MnAl3 in I4/mmm, no spin by r²SCAN → calculated band gap 0.0 eV [lab value: MnAl3 (phase not stated): band gap 0 eV (metallic, no gap)]
Cd2GeSiAs4 in #82 by r2SCAN+rVV10 → calculated band gap 0.7 eV